Calculated properties

Within r2SCAN+rVV10, rutile TiO2 with 2 Sc_Ti and 1 V_O per 8-f.u. cell ((110) film commensurately strained to a SnO2 substrate, minimum-energy configuration among those examined, Cm symmetry) (remark: not checked against measurements; for one orientation of the dopants) is found to have a theoretical band gap E_g of 2.52 eV.

Within HSE06 (partly with r2SCAN force constants) + T-matrix and Boltzmann transport, Se on a lattice site in diamond cubic elemental silicon (q = +2, no scattering by free electrons or holes) (remark: the same calculation in r2SCAN missed its lab check on dopants that give free carriers; from a small supercell, whose images affect the defect strongly) is found to have a number density of defects degrading the 300 K lattice thermal conductivity by 10% of 6.7e+18 cm^-3 and a number density of defects degrading the 300 K lattice thermal conductivity by 50% of 1.3e+20 cm^-3.

Within harmonic transition-state theory on RPBE//rev-vdW-DF2, the reaction Ru(cymene)* + O* → Ru(cyclo[C(C(CH3)2)CHCHC(CH3)CHCH])* + OH* on Ru(10-11) (cymene: p-cymene) (remark: the barrier may be too low, as DFT didn't follow the whole path) is found to have a log₁₀(k_1/s⁻¹), forward step, per site with θ = 1 for each adsorbed reactant, T = 200 °C of -0.5, a log₁₀(k_1/s⁻¹), forward step, per site with θ = 1 for each adsorbed reactant, T = 300 °C of 2.0, a log₁₀(k_1/s⁻¹), forward step, per site with θ = 1 for each adsorbed reactant, T = 400 °C of 3.7 and a log10 of the reverse rate coefficient in s⁻¹ per surface site at 300 °C, for unit coverages of the reacting species of 8.6.

One Cl2 molecule in amorphous SiOCN containing 11 atomic percent hydrogen (modeled as Si40O40N18C10H14) (site of lowest insertion energy in one supercell, nearest atom of the unperturbed glass 2.32 Å from its center, tightest contact Cl–H 2.40 Å, thermal motion neglected) was studied in r2SCAN+rVV10 (remark: the glass is a bond-switching model; for the intact gas, which may also react with the glass), where its highest harmonic eigenfrequency of the guest with the glass immobilised equals 490 cm^-1, its harmonic wavenumber ν̃ of the 2nd highest guest mode in a rigid glass matrix equals 180 cm^-1, its 3rd highest harmonic vibrational wavenumber of the guest in the rigid glass equals 120 cm^-1, its 4th highest harmonic normal-mode frequency of the gas species with the glass network fixed equals 90 cm^-1, its 5th highest harmonic normal-mode frequency of the gas species with the glass network fixed equals 80 cm^-1 and its 6th highest harmonic normal-mode frequency of the gas species with the glass network fixed equals 70 cm^-1.

Si on the N site in wurtzite gallium mononitride (μ_tot(q = 0) = 1 μB, μ_tot(q = -1) = 0 μB) was studied in HSE06 (remark: such energies were too low in their lab check), where its vertical emission energy for radiative capture of an electron by the defect in charge state 0 equals 0.91 eV, its vertical electron photoionization energy of the defect in charge state -1 equals 1.96 eV, its vertical emission energy for radiative hole capture at charge state -1 equals 1.25 eV and its vertical absorption energy for exciting a valence band electron to the defect at charge 0 equals 2.31 eV.

the gas-phase dissociative ionization e⁻ + AlF3(py) → AlF3 + pyridine⁺ + 2 e⁻ (py: pyridine) was studied in r2SCAN-D4//ωB97X-D3(BJ) (remark: not checked against measurements), where its E_th (thermochemical, 0 K) equals 10.71 eV.

The reaction Ta(NMe2)5 → Ta(NMe2)4* + NMe2* (with further changes of bonds; Ta(NMe2)5 = pentakis(dimethylamido)tantalum) on Cu2O(100) slab with 5.6 bridge-bonded OH per nm² (native Cu oxide model) (1.43 nm² periodic slab, gas held at 10 Pa) was studied in transition-state theory on HSE06-D3(BJ)//r2SCAN+rVV10 (remark: r2SCAN+rVV10 missed its lab check on sticking probabilities; other bonds change too; the product can fall back, so it assumes a further step that takes 1 s; the saddle may be that of another motion; with estimated vibrations), where its log10 of the net turnover frequency in s⁻¹ at 150 °C, neglecting competing reactions equals 2.9, its log10 of the net turnover frequency in s⁻¹ at 250 °C, neglecting competing reactions equals 1.8, its log10 of the net turnover frequency in s⁻¹ at 350 °C, neglecting competing reactions equals 0.2 and its log10 of the net turnover frequency in s⁻¹ at 450 °C, neglecting competing reactions equals -2.1.

Within r²SCAN, InAs (F-43m) with Sn replacing 3.12% of the In atoms (5.6×10²⁰ cm⁻³) (periodic neutral dopants, pristine r2SCAN+rVV10 cell) (remark: not checked against measurements; rough, as the carriers share unlike valleys) is found to have a mean stress-free linear lattice strain of 0.182 %, a (Δa/a)/N_dopant of 3.27 Å³ and a theoretical shift in band-gap energy when only the dopants' lattice strain is included of -0.030 eV.

Within r2SCAN-D4//ωB97X-D3(BJ), the post-reaction complex for the gas-phase ligand metathesis InF3 + Al(CH3)3 → In(CH3)F2 + Al(CH3)2F (total electron spin 0) (remark: not checked against measurements) is found to have an enthalpy change from the free reactants at 298 K of -366.0 kJ mol⁻¹.

B on C's site next to B on C's site in 4H-SiC in P63mc (4H polytype, charge -1, spin 1/2, on the quasi-cubic site of C and the quasi-cubic site of C, about Cs symmetry, nucleus: C with 4 Si at 1.84 to 1.89 Å, 3.1 Å from the atom with the most spin) was studied in r2SCAN on HSE06 geometries (remark: in a test radical the isotropic part was over 25% off the all-electron value), where its ¹³C Fermi contact term a equals 3.01 MHz and its ¹³C anisotropic hyperfine parameter b (A∥ = a + 2b) equals 2.10 MHz.

Within transition-state theory on optB88-vdW//r2SCAN+rVV10, the reaction O-H* + Si(nPr)(OMe)3 → O-Si(nPr)(OMe)2* + MeOH (Si(nPr)(OMe)3 = trimethoxy(propyl)silane) on methylated amorphous SiO2 with 2.8 Si-CH3/nm² and 1.4 OH/nm² (model of SiOCH) (1.45 nm² periodic slab, gas held at 10 Pa) (remark: not checked against measurements; one patch of a glass that a learned potential made; the slab may have a lower form) is found to have a log10 of the desorption rate constant of the gaseous product in s⁻¹ at 250 °C of 12.7.

Within r2SCAN+rVV10, HfCl4 adsorbed on a full inhibitor layer of acetic acid (bound by AcOH + NH2* → C2H3O2* + NH3; 4.3 per nm²) on amorphous Si3N4 film surface with NH2 and NH site densities of 4.3 and 4.3 nm⁻², respectively (lateral cell area: 1.16 nm²) (remark: one patch of a glass that a learned potential made; the slab has a lower form) is found to have a minimum Cl(molecule)–H(surface) distance of 2.47 Å, a nearest-neighbor distance from the molecule's Hf to inhibitor O of 2.20 Å, a z-position of the precursor Hf relative to the top heavy atom of the undisturbed layer of 0.5 Å and a Bader net charge of the adsorbate of -0.09 e.

the Σ51 (551)[1-10] symmetric tilt grain boundary in rock-salt TiN was studied in r²SCAN, where its largest cavity radius, center to nearest nucleus equals 1.97 Å.

Within HSE06+rVV10 on r2SCAN+rVV10 geometries, single Y atom on S-deficient freestanding monolayer 1T-PtS2, one S atom removed from the top surface (remark: not checked against measurements) is found to have an activation energy for penetration of the sheet from its lowest-energy site of 2.16 eV.

Within transition-state theory on optB88-vdW//r2SCAN+rVV10, the reaction [C4H9S]* + Hf(NMe2)4 → NMe2* + [C4H9S]Hf(NMe2)3 (Hf(NMe2)4 = tetrakis(dimethylamido)hafnium) at a full inhibitor layer of butanethiol (bound by BuSH → C4H9S* + H*; 5.1 per nm²), less one molecule per cell, on clean C54-TiSi2(001) (1.57 nm² periodic slab, gas held at 10 Pa) (remark: not checked against measurements; from a constrained structure, not a true saddle; the slab has a lower form; the true top may be higher; with estimated vibrations) is found to have a k_B T² d ln k/dT for the reaction from the adsorbed state at 250 °C of 2.51 eV, a log10 of the first-order rate constant for reaction of the adsorbed species, in s⁻¹, at 250 °C of -16.0 and a base-10 logarithm of the reactive sticking coefficient, 250 °C of -26.4.

Within r2SCAN-D4//ωB97X-D3(BJ), the reactant complex of the gas-phase oxidative addition Ni(PF3)3 + HCl → NiHCl(PF3)3 (singlet) (remark: not checked against measurements) is found to have an enthalpy change from the free reactants at 298 K of -49.6 kJ mol⁻¹.

gaseous NHCl⁺ (triplet, cation of: chlorohydridonitrogen) was studied in r2SCAN-D4//ωB97X-D3(BJ) (remark: the singlet is spin-contaminated, so the true gap may differ much; a ground state's spin is unsure), where its singlet–triplet splitting ΔE_ST (singlet minus triplet, no ZPE) equals 0.17 eV.

the Si-terminated CoSi2(111) slab with C substituted at one Si site 4.5 Å below the surface was studied in rev-vdW-DF2 (remark: this method missed its lab check on pure metals; the thin clean slab is slightly more stable with its upper planes slid; a whole plane shifted sideways, so it may depend on the slab's size; in this small cell a structure with slid planes lies lower), where its substitutional defect formation energy (μ_C from gaseous CH4 minus 2 H2, μ_Si from bulk solid Si) equals 3.92 eV.

rock salt Al0.67Sc0.33N with compensating vacancies on 4.17% of the cation sites and compensating vacancies on 4.17% of the N sites (zero external stress, random alloy modelled by one Al30Sc16N46 SQS) was studied in r2SCAN+rVV10 (remark: this method missed its lab check), where its ΔE relative to wurtzite equals 44.3 meV per formula unit.

Within optB88-vdW//rev-vdW-DF2, the reaction Mo(CH2CHCH2)Cp(CO)2* → Mo(CH2CHCH2)Cp(CO)* + CO* on Mo(110) precovered with 1.7 CH2CHCH2 per nm² (simulation cell of 1.75 nm² in the surface plane) (remark: the same calculation in rev-vdW-DF2 missed its lab check on clean surfaces' barriers) is found to have a saddle-point energy with respect to the gaseous reactant of -4.38 eV and a difference in gas-referenced transition-state energy between the covered and clean surfaces (covered − clean) of 0.13 eV.

Within r2SCAN-D4//ωB97X-D3(BJ), the gas-phase dissociative ionization e⁻ + HfI(NMe2) → Hf(NMe2) + I⁺ + 2 e⁻ (remark: not checked against measurements; includes a large, rough spin-orbit shift) is found to have an E_th (thermochemical, 0 K) of 14.18 eV.

F on the O site paired with an O-site vacancy in corundum (aluminum(III) oxide) (charge -1, atom: F with 3 Al at 1.73 to 2.14 Å, part of the defect) was studied in HSE06 ΔSCF on r2SCAN geometries (remark: such values missed their lab check, which had only other elements), where its F 1s core-level binding energy shift relative to substitutional F on the O site in charge state +1 equals -2.26 eV.

Within DLPNO-CCSD(T)/CBS//B3LYP-D4 plus ωB97M-V/SMD solvation, the aqueous cleavage of the Si-O bond of Si(OH)3-OSiH3 (a cluster model of SiO2) by NH3 (3 further explicit waters, etchant at 1 mol/L, associative path) (remark: this method missed its lab check; the change with temperature is unreliable) is found to have a log10 of the pseudo-first-order Eyring rate constant per bond in s⁻¹ at 80 °C and 1 mol/L etchant of -7.5.

Within r2SCAN+rVV10, anatase TiO2 with 3 Ti replaced by Ge in a supercell of 8 formula units (a single unstressed quasi-random cell) (remark: this method missed its lab check; these methods wrongly put other TiO2 phases below rutile) is found to have an energy with the rutile phase taken as zero of 82.0 meV per formula unit.

MoNF2 on β-Mo2N(001) with both Mo and N atoms in the terminating layer was studied in rev-vdW-DF2 (remark: this method missed its lab check), where its E_f (vs. Mo(s), HF(g), NH3(g), H2(g)) equals -2.27 eV.

gaseous SbOCl3 (name: trichlorooxoantimony) was studied in ωB97M-V//ωB97X-D3(BJ) (remark: not checked against measurements), where its vertical IE equals 10.81 eV, its ionization energy (adiabatic) equals 10.15 eV, its vertical electron affinity (VEA) equals 1.84 eV, its adiabatic electron affinity E_ea equals 3.07 eV and its vertical photodetachment energy of the anion equals 4.30 eV.

centrosymmetric orthorhombic (Pbcn) HfO2 with Te dopants on 6.25% of the metal sites (zero external stress, random alloy modelled by one Hf30Te2O64 SQS) was studied in r²SCAN (remark: not checked against measurements), where its theoretical band gap E_g (counting any defect levels) equals 3.85 eV.

loss of one H atom from adsorbed C2H4 to the surface, forming CH2CH* and H*, on Al-terminated RuAl(100) was studied in harmonic transition-state theory on r2SCAN+rVV10//rev-vdW-DF2 (remark: the same calculation in rev-vdW-DF2 missed its lab check on barriers), where its log₁₀ of the forward rate constant k_f (s⁻¹) at 200 °C equals 3.0, its log₁₀ of the forward rate constant k_f (s⁻¹) at 300 °C equals 4.7, its log₁₀ of the forward rate constant k_f (s⁻¹) at 400 °C equals 5.9, its log10 of the reverse rate coefficient in s⁻¹ per surface site at 300 °C, for unit coverages of the reacting species equals 8.2 and its log10 of the fraction of gas-phase collisions with the surface that lead to reaction at 300 °C equals -4.9.

Within PW6B95-D3(BJ)//ωB97X-D3(BJ), the reactant complex of the gas-phase abstraction CoCl2 + H → CoCl + HCl (triplet) (remark: not checked against measurements) is found to have an enthalpy change from the free reactants at 298 K of -116.1 kJ mol⁻¹.

the reaction Al(CH3CH(CH2)CH3)(N(CH3)2)* → Al(N(CH3)2)* + CH3CH(CH2)CH3* on Al-terminated Al3Ti(110) was studied in harmonic transition-state theory on optB88-vdW//rev-vdW-DF2 (remark: the same calculation in rev-vdW-DF2 missed its lab check on barriers; a lower minimum than the products' lies just after the saddle), where its log10 of the reverse rate coefficient in s⁻¹ per surface site at 300 °C, for unit coverages of the reacting species equals 12.6.

polar orthorhombic (Pca21) HfO2 with La on 12.5% of the cation sites and Nb on 12.5% of the cation sites (stress-free, one quasi-random Hf24La4Nb4O64 cell, uniform polarization reversal through the tetragonal structure) was studied in r2SCAN+rVV10 (remark: this method missed its lab check; real films switch at far lower fields), where its intrinsic coercive field for forward switching, from the steepest slope of the energy path equals 5.6 MV/cm and its E_c,int from the path's maximum slope, backward direction equals 9.6 MV/cm.

Substitutional Al on the Ge site at the 30° Shockley partial dislocation in germanium (Ge) in Fd-3m (Burgers vector 1/6⟨112⟩, line along ⟨110⟩, glide plane (111), core structure: glide set, with its core atoms paired along the line, one defect per 16.1 Å of line) was studied in r²SCAN, where its d_NN(Al), bulk, q = -1 equals 2.45 Å and its Lowdin charge of Al, bulk defect in charge state -1 equals 0.14 e.